Calculated properties

With r2SCAN, we obtain for a neutral Pt antisite on the Pd site (PtPd) in Pt3PdGeSi3 (Pm, #6) (32-atom cell, from the pure elements) (remark: doubtful: it includes the strain energy of another functional's geometry) a formation energy of -0.26 eV.